Computed values

When Si₂H₆ on Ru(0001) precovered with 0.25 ML O in hcp sites, (2×2) cell (coverage 0.99 per nm², reacted: split into 2 × SiH2 (on O and Ru) and 2 × H (on Ru), 2 Si-H and 1 Si-Si bonds opened) is calculated with vdW-DF2, the shortest bond from adsorbate Si to surface Ru is 2.41 Å. When SiCl₂CH₃* on mixed Ru/Si-terminated RuSi(110) (CsCl structure) is calculated with rev-vdW-DF2, the shortest bond from adsorbate Si to surface Ru is 2.37 Å, the shortest bond from adsorbate Cl to surface Ru is 2.56 Å, the C-H bond length within the adsorbate is 1.10 Å, the C-Si bond length within the adsorbate is 1.87 Å and the longest Si-Cl bond length within the adsorbate is 2.23 Å.